{"formula": "HgZn2Te3", "sg": "Imm2", "case": "(010) surface, 19.7 Å film", "xc": "SCAN", "electron affinity [eV]": 4.17}
{"formula": "C1 Sn3 Zr5", "sg": "P6₃/mcm, hexagonal", "case": "In_Sn, 1 in 12", "xc": "r2SCAN meta-GGA", "lattice constant a [Å]": 8.484, "lattice constant c [Å]": 5.855, "mean distance from the doped site to its 13 nearest neighbours [Å]": 3.215, "change in volume per atom [%]": 0.155}
{"formula": "Ba2 Ca1 O6 Se1", "sg": "Fm3̄m, cubic", "xc": "HSE06 hybrid DFT", "lattice constant a [Å]": 8.183, "density [g/cm³]": 5.935, "mean distance to the nearest neighbour [Å]": 2.071, "shortest distance between two atoms [Å]": 1.802}
{"formula": "Se4 V1 Zr1 (100)", "sg": "P2₁, monoclinic", "case": "11.1 Å film", "xc": "DFT (PBEsol)", "remark": "doubtful: the cells may differ in a second way, such as a distortion that only some of them made, so their differences needn't come from the stated change", "density of states within about 0.2 eV of the Fermi level [states/eV per atom]": 0.476, "spin polarisation near the Fermi level [%]": 61.43, "largest spin moment on one atom [μB]": 0.956}
{"formula": "CoGeTe", "sg": "Pbca", "xc": "DFT (PBEsol)", "energy of formation [eV/atom]": -0.29}
{"formula": "Cu2 Pd2 Sn1 (001)", "sg": "C2/m, monoclinic", "case": "13.6 Å film", "xc": "DFT (PBEsol)", "density of states within about 0.2 eV of the Fermi level [states/eV per atom]": 0.418}
{"formula": "CdZnSSe", "sg": "P-4m2", "case": "P substituting for S, 1 in 8", "xc": "SG4", "substitution energy [eV]": 2.17}
{"formula": "Al1 Ta6 W5 (001)", "sg": "Immm, orthorhombic", "case": "13.6 Å film", "xc": "r2SCAN+rVV10", "surface energy [J/m2]": 3.48}
{"formula": "ordered Si₃.₅Ge₁.₅C₂", "sg": "P1, triclinic", "case": "V_Si (q = 0) (site 5 of 7), 28-atom cell, from the pure elements", "xc": "r2SCAN meta-GGA", "defect formation energy [eV]": 1.36}
{"formula": "Cu3Au-type Pt₃In (111)", "case": "6.9 Å film", "xc": "PBEsol+SOC", "work function [eV]": 5.06}
{"formula": "L12 NbRh₃ (311)", "case": "4.6 Å film", "xc": "HSE06 hybrid DFT", "work function [eV]": 4.35}
{"formula": "γ-titanium aluminide", "case": "Cr_Ti, 1 in 16", "xc": "r2SCAN meta-GGA", "density of states within about 0.4 eV of the Fermi level [states/eV per atom]": 0.783}
{"formula": "Fe3 Nb3 O11 S1", "sg": "P1, triclinic", "case": "middle pair", "xc": "HSE06 hybrid DFT", "remark": "not the ground state", "computed widest gap near the Fermi level [eV]": 1.402, "computed gap between filled and empty levels [eV]": 1.402, "largest spin moment on one atom [μB]": 4.147}
{"formula": "Cu1 Gd1", "case": "(110) thin film, about 12 Å thick, with In for the outermost Cu", "xc": "DFT (PBEsol)", "density of states within about 0.2 eV of the Fermi level [states/eV per atom]": 0.955, "spin polarisation near the Fermi level [%]": 5.09, "largest spin moment on one atom [μB]": 7.081}
{"formula": "C3 N1 Nb6", "sg": "R3, rhombohedral", "case": "C_N (q = 0), 40-atom cell", "xc": "DFT (PBEsol)", "density of states within about 0.4 eV of the Fermi level [states/eV per atom]": 0.442}
{"formula": "HfAgCuIn", "case": "(110) film, about 14 Å thick", "xc": "HSE06 hybrid DFT", "work function [eV]": 4.33}
{"formula": "Cu1 Mg1 Zr4", "sg": "P4/mmm, tetragonal", "xc": "r2SCAN meta-GGA", "density of states within about 0.4 eV of the Fermi level [states/eV per atom]": 0.779}
{"formula": "Ca8Mg2Rh", "case": "(001) film, about 13 Å thick (on the ordered crystal's own axes), with Li for the outermost Ca", "xc": "HSE06 hybrid DFT", "density of states within about 0.2 eV of the Fermi level [states/eV per atom]": 0.647}
{"formula": "Au2 Pd5 Zn2", "sg": "C2/m, monoclinic", "case": "V_Pd (q = 0) (next to 3 Au, 6 Pd and 3 Zn), 36-atom cell, from the pure elements", "xc": "r2SCAN+SOC", "remark": "doubtful: it includes the strain energy of another functional's geometry", "defect formation energy [eV]": 1.29}
{"formula": "Ni1 Pd5 (101)", "sg": "P4/mmm, tetragonal", "case": "5.3 Å film", "xc": "WC", "net moment [μB/atom]": 0.35}
{"formula": "Ca1 Cu2 Ge1 (101̄0)", "sg": "P6₃/mmc, hexagonal", "case": "7.1 Å film", "xc": "r2SCAN+SOC", "remark": "doubtful", "density of states within about 0.2 eV of the Fermi level [states/eV per atom]": 0.235}
{"formula": "Cu3SbTe4", "sg": "I-42m", "case": "(100) surface, 6.0 Å film", "xc": "r2SCAN meta-GGA", "density of states within about 0.2 eV of the Fermi level [states/eV per atom]": 0.501}
{"formula": "Al1 Mg2 S8 Ti3", "sg": "R3̄m, rhombohedral", "case": "Au_Mg, 1 in 4", "xc": "r2SCAN meta-GGA", "substitution energy [eV]": 2.67}
{"formula": "C3 Si1 Ta3 Ti1", "sg": "Cm, monoclinic", "case": "V_C (q = 0) (next to 4 Ta and 1 Ti), 24-atom cell", "xc": "HSE06 hybrid DFT", "density of states within about 0.4 eV of the Fermi level [states/eV per atom]": 0.288}